Calculated properties

Task: estimate the DFT (PBEsol) result for polar Pca2₁ HfO₂ with cation-site fractions of 3.12% Sc and 3.12% V (unstressed, one Hf₃₀ScVO₆₄ special quasi-random structure, single-domain, long axis labelled 1, positive 3 along the polarization relative to the fluorite parent phase) (remark: not checked against measurements).
Answer: elastic constant C44 84 GPa, elastic constant C55 81 GPa and elastic constant C66 120 GPa

Q: What does DFT (PBEsol) give for polar Pca2₁ HfO₂ with cation-site fractions of 12.5% Al and 6.25% Mo (unstressed, one Hf₂₆Al₄Mo₂O₆₄ special quasi-random structure, single-domain, long axis labelled 1, positive 3 along the polarization relative to the fluorite parent phase) (remark: not checked against measurements)?
A: The elastic constant C44 is 69 GPa, the elastic constant C55 is 46 GPa and the elastic constant C66 is 90 GPa.

Q: What does HSE06 hybrid DFT give for polar orthorhombic (Pca21) Hf0.5Zr0.5O2 with Y on 6.25% of the cation sites and W on 3.12% of the cation sites (stress-free, one quasi-random Zr15Hf14Y2WO64 cell, single domain, axis 1 the long one and 3 along the polarization as counted from fluorite) (remark: not checked against measurements)?
A: The elastic constant C44 is 90 GPa, the elastic constant C55 is 80 GPa and the elastic constant C66 is 120 GPa.

Q: What does DFT-LDA give for orthorhombic Pca2_1 Hf₀.₅Zr₀.₅O₂ with La and Gd on 6.25% and 6.25% of the cation sites and compensating V_O on 3.12% of the O sites (unstressed, one Hf₁₄Zr₁₄La₂Gd₂O₆₂ special quasi-random structure, single-domain, long axis labelled 1, positive 3 along the polarization relative to the fluorite parent phase) (remark: not checked against measurements)?
A: The elastic constant C44 is 73 GPa, the elastic constant C55 is 70 GPa and the elastic constant C66 is 97 GPa.

Task: estimate the r²SCAN+rVV10 result for polar orthorhombic (Pca21) HfO2 with Mg on 6.25% of the cation sites and Nb on 12.5% of the cation sites (stress-free, one quasi-random Hf26Nb4Mg2O64 cell, single domain, axis 1 the long one and 3 along the polarization as counted from fluorite) (remark: not checked against measurements).
Answer: elastic constant C44 90 GPa, elastic constant C55 88 GPa and elastic constant C66 129 GPa

Task: estimate the HSE06 hybrid DFT result for polar Pca2₁ ZrO₂ with cation-site fractions of 6.25% Ge and 6.25% Ti (unstressed, one Zr₂₈Ge₂Ti₂O₆₄ special quasi-random structure, single-domain, long axis labelled 1, positive 3 along the polarization relative to the fluorite parent phase) (remark: not checked against measurements; the polar phase is strongly distorted).
Answer: elastic constant C44 72 GPa, elastic constant C55 20 GPa and elastic constant C66 73 GPa

Task: estimate the DFT-LDA result for polar Pca2₁ HfO₂ with cation-site fractions of 6.25% Si and 6.25% Sn (unstressed, one Hf₂₈Si₂Sn₂O₆₄ special quasi-random structure, single-domain, long axis labelled 1, positive 3 along the polarization relative to the fluorite parent phase) (remark: not checked against measurements; the polar phase is strongly distorted).
Answer: elastic constant C44 80 GPa, elastic constant C55 35 GPa and elastic constant C66 92 GPa